DFT results

PBEsol run on ordered AgI0.75Br0.25 [Pm-3m, no. 221] finished: volume = 25.9 Å³ per atom
CHGNet 0.3.0 (machine-learned potential) run on CuZrSi2 [P4/nmm, no. 129] finished: volume = 15.5 Å³ per atom